r²SCAN gives AuCTiZr2 (space group P4/mmm) a N(EF) of 0.41 per eV per atom.

r2SCAN+U shifted to the HSE06 gap gives Ba2MnO4 (space group I4/mmm) a refractive index at 589 nm (E ⊥ c) of 2.84 and a refractive index for 589 nm light polarised parallel to the c-axis of 2.43.